With r²SCAN, we obtain for Ac2ZrS5 (actinium zirconium sulfide) (Pbam, orthorhombic) a calculated density of 5.98 g/cm³, an energy above the convex hull of competing phases of 30 meV atom⁻¹ and a cohesive energy of 5.72 eV/atom.
Calculations on GdLuAu2Si2 (P-6m2) with r²SCAN yield a calculated density of 10.89 g/cm³, an energy above the convex hull of competing phases of -5 meV atom⁻¹, a cohesive energy of 4.94 eV/atom and an electronic DOS g(E_F) of 0.27 per eV per atom.
With r²SCAN, we obtain for LaMg2H7 (lanthanum magnesium hydride) (P4_12_12, tetragonal) a calculated density of 3.29 g/cm³, an energy above the convex hull of competing phases of 11 meV atom⁻¹ and a cohesive energy of 2.79 eV/atom. As measured, it has a density of 3.349 g/cm³.
With r2SCAN+rVV10, we obtain for AgSbSeS (P-1, triclinic) a calculated density of 5.95 g/cm³ and a cohesive energy of 3.18 eV/atom.